DFT results

Crystal & Symmetry & System & Method & Remark & Specific surface energy [J m⁻²] \\
\hline
Sc$_{2}$SbSe & Pnma, #62 & (001)-oriented surface, 6.7 Å film & r2SCAN & - & 1.33 \\
Ba$_{2}$IrO$_{4}$ & I4/mmm, #139 & (100)-oriented surface, 6.0 Å film & LDA & doubtful: it includes the strain energy of another functional's geometry & 1.29 \\